compound; system; functional; remark; minimum E_seg with respect to an equivalent bulk NiAl site (negative if bound) [eV]
substitutional P on the Ni site at the Σ5(310)[001] symmetric tilt grain boundary of CsCl-type NiAl; segregant areal density 1.29 nm^-2; RPBE; not checked against measurements; -1.79